Calculated properties

| Crystal | Space group | System | Functional | Remark | Δσ$_{ideal}$/σ$_{ideal}$(pure host) [%] |
|---|---|---|---|---|---|
| AlN | #186 | ordered alloy with C substituting for 1 of 8 Al atoms, wurtzite structure, neutral Al7CN8 cell of symmetry P3m1, in tension along [0001], other stresses relaxed | PBEsol | not checked against measurements; earlier instabilities weren't tested | -33.5 |